orthorhombic HOF in P2<sub>1</sub>2<sub>1</sub>2<sub>1</sub>, under 2 GPa by rVV10 → lowest optical phonon frequency at Γ (imaginary shown as negative) 92.36 1/cm
tetragonal Pt<sub>2</sub>RhAl in P4/mmm by r²SCAN → lowest optical phonon frequency at Γ (imaginary shown as negative) 94.31 1/cm